Calculated properties

r2SCAN+rVV10 on rev-vdW-DF2 geometries predicts that an ordered monolayer of the carboxylic acid C12H24O2 (R-COOH → RCOO* + ½ H2, R = undecyl) on clean Pt(111) single-crystal surface (grafting density 3.75 molecules/nm², 1 per simulation cell) (remark: this kind of calculation missed its lab check; such changes were mostly too negative) has a ΔWF upon coating of -1.90 eV. ωB97X-D3(BJ) gives the transition state of the gas-phase ligand exchange Rh(C2H4)2(acac) + GeH4 → RhH(C2H4)2 + GeH3OC(CH3)(CHC(CH3)(O)) (singlet path, step 1 of 2; acac: acetylacetonate) a d(Rh–O) for the bond broken by the reaction of 2.04 Å, a Mayer bond order of the Rh–O bond broken in the reaction of 0.78, a d(Ge–H) for the bond broken by the reaction of 1.70 Å, a Mayer bond order of the Ge–H bond broken in the reaction of 0.52, a Rh-H bond distance (bond that forms during the reaction) of 1.67 Å and a Mayer bond order of the Rh–H bond formed in the reaction of 0.43. optB88-vdW//rev-vdW-DF2 predicts that the H-transfer step CH$_{3}$OH(ad) + hfac(ad) → CH$_{3}$O(ad) + hfacH(ad) on the (211) facet of Ir (Hhfac: hexafluoroacetylacetone (enol), hfac: hexafluoroacetylacetonate) (remark: not checked against measurements) has a reaction energy with each species adsorbed separately of -0.36 eV. r2SCAN+rVV10 predicts that the reaction C(CH3)3* → H* + CH2C(CH3)2(g) (β-hydride elimination; the group's β H atom goes to the As atom that bore the alkyl) at the two atoms of one dimer (As-C(CH3)3 and bare As) on β2(2×4) reconstruction of otherwise bare GaAs(001) (at a top dimer, A$_{cell}$ = 2.55 nm²) (remark: not checked against measurements; other bonds change too; the surface rearranged as it relaxed) has a reaction energy including product desorption of 1.52 eV, a ΔE(ads. products), pre-desorption reaction energy of 1.22 eV and a desorption energy of the gas-phase product of 0.30 eV. RPBE//rev-vdW-DF2 predicts that the reaction NiCp(NO)* → Ni(Cp)* + NO* on Ni-terminated δ-Ni2Si(100) (axes b < a < c) precovered with 5.7 CH3 per nm² (slab cell with a surface area of 1.05 nm²) (remark: the layer rearranges into a higher form than its reference, and a lower one may exist; DFT didn't follow the whole path; the reactant is unbound in this method, so this means little) has a forward barrier E$_{a}$,fwd, referenced to the adsorbed reactant of 0.52 eV. B2GP-PLYP-D3(BJ)//ωB97X-D3(BJ) predicts that the gas-phase dissociative ionization e⁻ + SbH(NEtMe)2 → SbH(NEtMe) + NEtMe⁺ (rearranged) + 2 e⁻ (remark: not checked against measurements) has a thermodynamic energy threshold E$_{thr}$ at 0 K of 7.33 eV. harmonic transition-state theory on rev-vdW-DF2 gives the surface reaction TaCl$_{5}$_ad → TaCl$_{4}$_ad + Cl_ad on Al-terminated Al$_{3}$Ta(110) in the presence of 17.2 coadsorbed H per nm² (slab cell with a surface area of 1.4 nm²) (remark: this method missed its lab check on clean surfaces' barriers; the surface itself rearranges; it may split as it lands; the search may have missed a lower arrangement of the layer; may include a further rebuilding of the surface; may be too fast, as any rise to the separated fragments isn't counted) a log10 of the forward rate constant in s⁻¹ at 200 °C of 10.9, a log10 of the forward rate constant in s⁻¹ at 300 °C of 11.1 and a log10 of the forward rate constant in s⁻¹ at 400 °C of 11.2. r2SCAN meta-GGA gives the sodium-vacancy pair (NaZn–VO) in wurtzite zinc oxide in P6$_{3}$mc (charge +1, C1 but nearly Cs symmetry, atom: the defect's Na, with 3 O as neighbours) a largest eigenvalue of the on-site force-constant matrix (all other atoms held fixed) of 6.86 eV/Å², an on-site IFC (intermediate axis, other atoms fixed) of 5.87 eV/Å² and a smallest eigenvalue of the on-site force-constant matrix with all other atoms held fixed of 2.91 eV/Å². rev-vdW-DF2 predicts that the band of the Si-O stretch of OH bonded to Hf and Si (mixed with the torsion of OH bonded to Si; 2 modes per cell) at the reacting site before the step Hf-O-H* + SiCl4 → Hf-O-SiCl3* + HCl (earlier: HfCl4 binds at O-H and loses Cl as HCl, then H2O replaces the grafted group's Cl with OH, releasing HCl (three times)) on α-cristobalite SiO$_{2}$(101) with a single-silanol density of 4.9 nm⁻² (1.6 nm² per periodic cell) (remark: not checked against measurements) has an infrared intensity per cell for polarization perpendicular to the surface of 29 km/mol. r2SCAN meta-GGA predicts that an ordered alloy with S on 1 of 16 Cu sites in copper in Fm$\bar{3}$m (neutral Cu$_{15}$S cell of space group Im-3m, uniaxial tension along [110], other stress components relaxed) has a transverse strain along [001] at 10% tensile strain of -10.0 %. G0W0@ωB97X-D3(BJ)//ωB97X-D3(BJ) gives gaseous Zn(CH2tBu)Cl (name: chloro(neopentyl)zinc) (remark: not checked against measurements) a binding energy of occupied level 2 counted down from the HOMO, degenerate levels counted once of 11.2 eV, a binding energy of occupied level 3 counted down from the HOMO, degenerate levels counted once of 11.8 eV, a binding energy of occupied level 4 counted down from the HOMO, degenerate levels counted once of 12.3 eV, a binding energy of occupied level 5 counted down from the HOMO, degenerate levels counted once of 12.7 eV, a binding energy of occupied level 6 counted down from the HOMO, degenerate levels counted once of 13.3 eV and a binding energy of occupied level 7 counted down from the HOMO, degenerate levels counted once of 14.0 eV. rev-vdW-DF2 predicts that CH3 adsorbed on Al/Sc-terminated Al3Sc(111) precovered with 4.3 N(CH3)2 per nm² (1.16 nm² cell) (remark: this method missed its lab check on clean surfaces) has an E$_{ads}$ (negative if bound) of -1.82 eV and a ΔΔE_ads vs. clean surface (positive = weaker binding) of 0.35 eV. DFT-LDA gives polar o-HfO$_{2}$ co-doped on the cation sublattice with Mg (6.25%) and W (6.25%) (fully relaxed at zero stress, one Hf$_{28}$Mg$_{2}$W$_{2}$O$_{64}$ special quasirandom structure, uniform switching path that exchanges the polar and spacer layers) (remark: not checked against measurements) a polarization reversal barrier of 107.0 meV per formula unit, a reaction energy of polarization switching, E$_{final}$ − E$_{initial}$, without dopant rearrangement of 3.8 meV per formula unit and a c-axis spontaneous polarization, half the polarization change on switching of 56.5 μC cm⁻². detailed balance with unit sticking on RPBE//rev-vdW-DF2 gives AlH(N(CH3)2)2 adsorbed on Al-terminated D023-ZrAl3(110) (remark: the same calculation in rev-vdW-DF2 missed its lab check on binding energies) a log10(k$_{des}$/s⁻¹) at 200 °C of 1.8, a log10(k$_{des}$/s⁻¹) at 300 °C of 4.9 and a log10(k$_{des}$/s⁻¹) at 400 °C of 7.0. PBEsol on HSE06 geometries gives the scandium-silicon pair (ScAl–SiAl) in wurtzite aluminum nitride in P6$_{3}$mc (charge 0, spin 1/2, about C1 symmetry, nucleus: Al with 4 N at 1.87 to 1.94 Å, 2.97 Å from the atom with the most spin) an aluminum-27 nuclear quadrupole coupling eQV_zz/h of -3.31 MHz and an atomic spin population (Voronoi partitioning) of 0.084 electrons. HSE06 at r2SCAN's lattice gives the lithium-manganese pair (LiGa–MnGa) in wurtzite gallium nitride in P6$_{3}$mc (Cs-symmetric defect, net charge 0) an average Li–N bond length over 3 bonds to the defect Li of 1.997 Å. HSE06 hybrid DFT gives an Al atom (bonded to 1 H at 1.78 Å, 3 O at 1.83 to 2.17 Å and 1 N at 1.91 Å; 1.9 Å from the defect's centre; 1.1 Å into the amorphous Al2O3 from the interface at the N face (000-1) of Al0.25Ga0.75N) at an O vacancy (charge 0; 1.7 Å into the amorphous Al2O3 from the interface at the N face (000-1) of Al0.25Ga0.75N) in a stack of Al$_{0.25}$Ga$_{0.75}$N(0001) with an overlayer of Al$_{2}$O$_{3}$ (remark: one small model of the interface; the glass has partly ordered; atoms move off their sites; a bond of the stack has broken) a ground-state IAO charge of Al of 1.16 e. B3LYP-D4/C-PCM predicts that the intermediate for Al-As bond breaking in wet etching of AlAs by aqueous OH⁻ (cluster model Al(OH)$_{2}$(H$_{2}$O)-AsH$_{2}$) (3 further explicit waters, etchant at 1 mol/L, hydrolysis; at this point: with the bond broken and no new group other than water on the metal) has a d(Al–As) for the bond to the leaving group of 4.150 Å. RPBE//rev-vdW-DF2 predicts that atomic I adsorbed on Si-terminated NbSi2(10-12) precovered with 6.5 Br per nm² (1.53 nm² cell) (remark: the same calculation in rev-vdW-DF2 missed its lab check on clean surfaces; the surface itself rearranges) has an E$_{ads}$ (negative if bound) of -1.12 eV and a ΔΔE_ads vs. clean surface (positive = weaker binding) of 1.13 eV. RPBE//r2SCAN+rVV10 predicts that the etch step (*Si)(*SiH)2SiF + F(g) → (*SiH)2SiF2 + *Si• (F• breaking the Si-Si back bond) on hydrogen-terminated silicon (110) with one Si-H bond per top-layer atom (A$_{cell}$ = 1.25 nm²) (remark: not checked against measurements) has a reaction energy ΔE$_{r}$ (product relative to isolated reactants) of -3.44 eV. DD-RSH-CAM predicts that a nickel-on-cerium substitution (NiCe) in fluorite ceria (remark: this charge state isn't settled) has a nearest-neighbour Ni–O distance, charge state 0 of 2.03 Å, a displacement of Ni from the lattice site in charge state 0 of 0.66 Å, a nearest-neighbour Ni–O distance, charge state -2 of 2.00 Å and a displacement of Ni from the lattice site in charge state -2 of 0.80 Å. binary-encounter-Bethe (BEB) theory on G0W0 levels//ωB97X-D3(BJ) predicts that gaseous AlMe(nBu) (name: butyl(methyl)aluminium) (remark: not checked against measurements) has a total electron-impact ionization cross section at 50 eV of 18.5 Å², a total electron-impact ionization cross section at 70 eV of 19.1 Å², a total electron-impact ionization cross section at 100 eV of 18.1 Å², a total electron-impact ionization cross section at 200 eV of 13.9 Å², a total electron-impact ionization cross section at 500 eV of 7.90 Å² and a total electron-impact ionization cross section at 1000 eV of 4.73 Å². optB86b-vdW on r2SCAN geometries predicts that antimony diffusion via vacancies in nickel monosilicide in Pnma (Si-site species + V_Si pair, cell setting with b < a < c) (remark: not checked against measurements) has a vacancy–solute binding energy, positive for attraction of 0.49 eV. transition-state theory on r2SCAN+rVV10 predicts that a single Al adatom at a B step (with a triangular microfacet) of Ag(111) (remark: this method missed its lab check on barriers; the adatom is metastable, as it's lower once it enters or rearranges the surface) has a hopping rate per path along the step edge, at its foot, at 25 °C of 6.3e+07 s⁻¹, a hopping rate per path along the step edge, at its foot, at 100 °C of 5.6e+08 s⁻¹, a hopping rate per path along the step edge, at its foot, at 250 °C of 6.7e+09 s⁻¹ and a hopping rate per path along the step edge, at its foot, at 400 °C of 2.7e+10 s⁻¹. binary-encounter-Bethe (BEB) theory on G0W0 levels//ωB97X-D3(BJ) gives gaseous MnH(CO)4 (name: tetracarbonylhydridomanganese) (remark: not checked against measurements) a peak value of the total electron ionisation cross-section Q$_{ion}$ of 16.4 Å² and an E(σ$_{max}$) for electron-impact ionization of 95 eV. r2SCAN meta-GGA gives the nitrogen-vacancy pair (NB–VB) in h-boron nitride (at the measured lattice, charge 0, Cs symmetry, local vibrational mode: the only one, mainly a stretch of N-N) (remark: may lie within the host's longitudinal optical band) an ω$_{harm}$ of 1578 cm-1, a harmonic frequency ω with nitrogen-15 substituted for the defect's nitrogen-14 atom of 1557 cm-1 and a harmonic frequency with ¹⁵N substituted for ¹⁴N at an N site 1.24 Å from the defect N atom of 1563 cm-1. r2SCAN meta-GGA gives near-interface V_Ge in a SiO$_{2}$/Si$_{0.5}$Ge$_{0.5}$(001) stack (Si$_{0.5}$Ge$_{0.5}$ strained to the Si lattice) (9.0 Å into the Si$_{0.5}$Ge$_{0.5}$ from interface 2, site bonded to 2 Ge and 2 Si, Fermi level set to the Si$_{0.5}$Ge$_{0.5}$ valence-band maximum, relative to Ge) (remark: one site in one model; a nearby site is lower; a lower state of another sort isn't counted; not checked against measurements) an E$_{form}$(q = 0) of 3.23 eV. DD-PBE0 on HSE06 geometries predicts that the gallium-fluorine pair ($\mathrm{Ga_{Si}}$–$\mathrm{F_{i}}$) in 4H-silicon carbide (4H polytype, charge -1, spin 1/2, on the hexagonal site of Si, about C1 symmetry, nucleus: Ga with 3 C at 1.93 to 2.00 Å and 1 F at 1.95 Å, part of the defect, 2.51 Å from the atom with the most spin) (remark: this charge is never the stable one; the isotropic part lacks core polarization) has a ⁶⁹Ga isotropic hyperfine coupling of -64.5 MHz and a Ga-69 dipolar hyperfine constant A$_{dip}$ (A∥ = A$_{iso}$ + 2A_dip) of 16.6 MHz. r2SCAN meta-GGA predicts that an H atom (neighbours Ga at 1.60 Å (which has 3 O), Zn at 1.91 Å (3 O); nearest O at 2.66 and 2.72 Å) at an O vacancy holding one H (charge +1; as H on metal; the missing O was bonded to 2 Ga and 2 Zn; nearest metals Ga at 2.2 Å, Zn at 2.4 Å, Ga at 2.4 Å, Zn at 2.6 Å and Ga at 3.5 Å) in a-GaZnO (Ga:Zn = 2:1) (remark: such values missed their lab check, which had only other elements; a learned potential made the glass) has a nuclear quadrupole coupling constant C_Q of ²H of 0.069 MHz and an EFG asymmetry parameter η of 0.26. r2SCAN meta-GGA gives an In atom (neighbours O at 2.10, 2.16, 2.17 and 2.36 Å; H at 1.85 Å; nearest metal Zn at 2.96 Å; 1.85 Å from the defect) at an O vacancy with one H 3.6 Å away (charge -1; as H on metal; the missing O was bonded to 3 In and 1 Zn; the metals nearest to the vacant site are In at 1.7 Å, In at 2.0 Å, In at 2.3 Å, In at 3.5 Å and In at 3.9 Å) in amorphous In-Ga-Zn oxide (In:Ga:Zn = 10:1:1) (remark: such values missed their lab check, which had only other elements; a learned potential made the glass; it may ionize in a larger cell; metals trap two of the electrons, and in HSE06 such forms are almost never as stable as charge +1) a ¹¹⁵In nuclear quadrupole coupling constant (C_Q) of -133 MHz and an EFG asymmetry parameter η of 0.67. HSE06+D3(BJ) predicts that an O vacancy near the interface of amorphous Al2O3 on monolayer MoS2 (6.3 Å into the amorphous Al2O3 from interface 2, at a site bonded to 3 Al) (remark: one site in one model; one charge is only metastable; includes a wider rearrangement of the stack; not converged with the cell's size; a lower structure may be missing; this method missed its lab check) has a +2/0 transition energy above the valence-band top of single-layer MoS$_{2}$ of 3.33 eV, an ε(+2/0) below the CBM of monolayer MoS$_{2}$ of -1.21 eV, a +2/0 CTL referenced to the VBM of amorphous Al$_{2}$O$_{3}$ of 4.17 eV and a separation between the amorphous Al$_{2}$O$_{3}$ conduction-band edge and the +2/0 trap level, E$_{C}$ − E$_{t}$ of 1.26 eV. HSE06 ΔSCF predicts that an O atom (bonded to 1 Zn at 1.94 Å, 1 Ga at 1.99 Å and 1 In at 2.10 Å; 2.8 Å from the defect's centre; 6.6 Å into the amorphous InGaZnO4 from the other interface) at an O vacancy with added 2 H (charge +4; 6.3 Å into the amorphous InGaZnO4 from the interface) in a stack of bilayer of a-Al$_{2}$O$_{3}$ on top of a-InGaZnO$_{4}$ (remark: atoms' shifts narrowly missed their lab check; one small model of the interface; includes a wider rearrangement of the stack; an unsure alignment; the passivant doesn't stay bonded at the defect) has a XPS binding-energy shift of O 1s from the same atom's defect-free value of 1.16 eV.